Si2H6* scission to SiH3SiH2* + H* on Si-terminated PtSi (011) (axis convention b < a < c) precovered by 6.3 Cl nm⁻², 1.58 nm² surface supercell | harmonic transition-state theory on r2SCAN+rVV10//rev-vdW-DF2 (remark: the same calculation in rev-vdW-DF2 missed its lab check on clean surfaces' barriers; the surface itself rearranges) | base-10 logarithm of the per-site reverse rate constant in s⁻¹ at 300 °C and unit coverages 9.0
amorphous ZnSnO3, reaction Zn-O + NH3 → Zn-NH2 + H-O of one molecule with one Zn-O bond, at one 1.92 Å bond picked for a low transition state, with the attacked Zn bonded to 4 O, and the leaving O to 2 Zn and 1 Sn at angles of 123° and 125° to the bond | r2SCAN on r2SCAN+rVV10 geometries (remark: not checked against measurements; a learned potential made the glass; other bonds change too; the search is unsure in glasses with a metal) | energy of the molecular precursor state relative to the gas-phase molecule plus the empty glass 0.49 eV